HSE06 ΔSCF on r2SCAN+rVV10 geometries run on clean AlN(101̄0), C atom (in C9H17N2Zr; bonded to H, 2 C and Zr; one of 5 alike) of reacted ZrCp(NMe2)3 (split into C9H17N2Zr (on Al and N) and C2H6N (on Al)), surface coverage 0.59 nm⁻² (remark: not checked against measurements; other products may be lower) finished: core-level shift of C 1s relative to C bonded to H, 2 C and Zr in gaseous ZrCp(NMe2)3 = 0.31 eV
harmonic transition-state theory on r2SCAN+rVV10//rev-vdW-DF2 run on reaction Zr(CH3)2Cp2* → Zr(cyclo[CCHCHCHCH])(CH3)2(Cp)* + H* on Si-terminated ZrSi2(021) (axes c < a < b) (remark: the same calculation in rev-vdW-DF2 missed its lab check on barriers; a lower path, on which other bonds change too, may exist) finished: log10 of the rate constant of the forward reaction in s⁻¹ at 200 °C = -0.1, log10 of the rate constant of the forward reaction in s⁻¹ at 300 °C = 1.9, log10 of the rate constant of the forward reaction in s⁻¹ at 400 °C = 3.4, log10 of the reverse rate constant in s⁻¹ at 300 °C, per site at unit coverages = -5.1, log10 of the reaction probability per incident gas molecule at 300 °C = -4.8